Computed values

Crystal, Case, Functional, Remark, "IR int. loss (normalized per cell, height-matched single line) [km/mol]"
Ru(0001) with no preadsorbed species, "loss peak (mostly the umbrella of CH3 bonded to C) in the infrared difference spectrum (after less before, reacting groups only, field normal to the surface, 20 cm-1 line width) of the step ZnEt* → Zn* + Et* (earlier: ZnEt2 dissociates at its bond to Et), cell area 1.0 nm²", r2SCAN+rVV10, not checked against measurements; the product may have lower forms, 3.1